First-principles data

Compound  Symmetry  Theory  Result
Rb2TlUTe4  P2/m  r²SCAN+rVV10  largest sphere-integrated spin magnetisation 2.02 Bohr magnetons
Nb2Se3  C2/m  r²SCAN+rVV10  CIELAB lightness L* 66; a* coordinate in CIELAB color space 4; CIE 1976 b* coordinate 7; metric chroma C*ab 8
La₄Pd₁₂Al  Im3̄m  DFT-r2SCAN  modulus of rigidity (G) 26.7 GPa; modulus of elasticity in tension 74.5 GPa; ν 0.40; crystallographic density Dx 9.72 g/cc; B 120 GPa; universal anisotropy factor AU 0.16
Cu₃Fe₂(SeO₃)₆  P2₁/c  DFT-HSE06  theoretical E_gap 3.41 eV
Y₄Rh₂Ga  R3̄m  DFT-r2SCAN  minimum Y–Rh interatomic distance 2.93 Å; minimum Y–Ga interatomic distance 3.03 Å
SrMg2In  Cmcm  DFT-r2SCAN  V/N 29.7 A^3/atom
VCr2Ga  P42/mmc  DFT-r2SCAN  relative change in magnetic moment per unit volumetric strain, (dM/M)/(dV/V) 2.12; B 107 GPa
B2 ScAl  Pm-3m  DFT-r2SCAN  interband contribution to ε2 at 3 eV 13; interband contribution to ε2 at 5 eV 5.5
Y₈Pt₃Te₄Se  R3̄m  r²SCAN+rVV10  incompressibility 70 GPa
Ca₄ReN₅  I4  r²SCAN+SOC  spin-orbit-induced spin splitting in the valence band 21 meV; VB spin-splitting coefficient α 0.20 eV Å; CB spin splitting 100 meV
BaNiIn₄  Cmcm  DFT-r2SCAN  minimum Ni–In interatomic distance 2.55 Å; nearest-neighbour In–In distance 2.91 Å; minimum Ba–In interatomic distance 3.47 Å
Nb₂VRh  Ama2  DFT-r2SCAN  interband contribution to ε2 at 0.5 eV 115; interband contribution to ε2 at 0.75 eV 87; interband contribution to ε2 at 1 eV 62; interband contribution to ε2 at 1.25 eV 56; interband contribution to ε2 at 1.5 eV 54; interband contribution to ε2 at 2 eV 41
La3RhSi3  C2/m  DFT-r2SCAN  number of electrons in occupied 3p states per Si atom 2.8; occupied Si 3p band center relative to the Fermi level -2.61 eV
NaGa2I3  I4/mmm  r²SCAN+rVV10 shifted to the HSE06 gap  long-wavelength index of refraction 2.55; high-frequency relative permittivity 6.49; refractive index at 589 nm 2.93; Δn(λ → ∞) 0.144; birefringence at 589 nm 0.328; photon energy hν at the 1 per micron onset of direct absorption 2.21 eV
Cs4RbAu2H  C2/m  DFT-r2SCAN  interband contribution to ε2 at 0.5 eV 8.2; interband contribution to ε2 at 0.75 eV 7.4; interband contribution to ε2 at 1 eV 5.3; interband contribution to ε2 at 1.25 eV 4.1; interband contribution to ε2 at 1.5 eV 3.4; interband contribution to ε2 at 2 eV 1.6
PdIrF₆  P3̄1c  DFT-r2SCAN  avg. Bader charge (Pd) 1.36 e; avg. Bader charge (Ir) 2.20 e; avg. Bader charge (F) -0.59 e